{"formula": "Cu₂HgMnS₄", "sg": "I-42m, tetragonal", "xc": "DFT (r2SCAN)", "sulfur electric field gradient (EFG) asymmetry parameter": 0.11}
{"formula": "orthorhombic Ru₂Si₃", "case": "C_Si, crystallographic site 8d, x/a = 0.13, y/b = 0.4, z/c = 0.4", "xc": "hybrid DFT (HSE06)", "remark": "further charges may be stable", "(4-/0) defect level above the top of the valence band [eV]": 0.97, "(4-/0) defect level below the bottom of the conduction band [eV]": 0.11}
{"formula": "SrCo₂Si", "sg": "P6₃/mmc, hexagonal", "xc": "r2SCAN+SOC", "μ_orb of Si (spins ∥ c) [μB]": 0.003, "orbital magnetic moment of silicon with spins along the a axis [μB]": 0.001}
{"formula": "Ba₃FeSbO₇", "sg": "I4mm, tetragonal", "xc": "r2SCAN+SOC", "μ_orb of Fe (spins ∥ c) [μB]": 0.020, "Fe orbital magnetic moment (spin quantization axis along [110]) [μB]": 0.019}
{"formula": "Co₂Ni₉Ir", "sg": "P4/mmm, tetragonal", "xc": "r2SCAN+SOC", "magnetic anisotropy constant K [MJ/m³]": -2.09, "E_MAE [meV per magnetic atom]": -0.16}
{"formula": "Sc₅Co₂Ag", "sg": "I4/mcm, tetragonal", "xc": "r2SCAN+SOC", "μ_orb of Co (spins ∥ c) [μB]": 0.034, "orbital magnetic moment of cobalt with spins along the a axis [μB]": 0.033}
{"formula": "CsCoPuCl₆", "sg": "P2₁, monoclinic", "xc": "r2SCAN+U+rVV10", "ΔHf [eV per atom]": -1.91}
{"formula": "In₀.₈₇₅Ga₀.₁₂₅P₀.₆₈₇₅Sb₀.₃₁₂₅–In₀.₅₆₂₅Ga₀.₄₃₇₅As₀.₇₅Sb₀.₂₅ heterointerface, (001) orientation, at the in-plane lattice constant of GaSb", "xc": "HSE06+SOC", "ΔEc (second layer relative to the first layer) [eV]": -0.315, "calculated bandgap of the first layer [eV]": 0.561}
{"formula": "monolayer BiOCl on Sn(101)", "xc": "r2SCAN+rVV10 with HSE06 band edges", "remark": "this method failed a lab check: a barrier's change between two contacts, against spectra", "n-type Schottky barrier height [eV]": -0.35}
{"formula": "Ba₄Hf₃O₁₀", "sg": "I4/mmm, tetragonal", "case": "Nb_Hf, Wyckoff position 2a (0, 0, 0)", "xc": "r2SCAN with HSE06 band edges", "classical NMP hole-capture barrier (initial charge state 0) [eV]": 3.01}
{"formula": "LaY₂Sb", "sg": "Cmcm, orthorhombic", "xc": "r2SCAN+rVV10", "Vzz at the La nucleus [×10²¹ V/m²]": 5.28, "lanthanum electric field gradient (EFG) asymmetry parameter": 0.59, "La NQCC (absolute value) [MHz]": 26.3, "position of the highest-frequency peak in the lanthanum NQR spectrum [MHz]": 5.42, "Vzz at the Y nucleus [×10²¹ V/m²]": -2.97, "yttrium electric field gradient (EFG) asymmetry parameter": 0.02}
{"formula": "La₆SnO₁₂", "sg": "P-1, triclinic", "xc": "DFT (r2SCAN)", "energy above the convex hull [meV atom⁻¹]": 99, "energy of cohesion [eV per atom]": 6.37, "total density of states (TDOS) at EF [per eV per atom]": 0.20, "bare linear specific-heat coefficient γb [mJ/(mol K²)]": 8.7, "energy of formation including the spin-orbit interaction [eV per atom]": -3.160}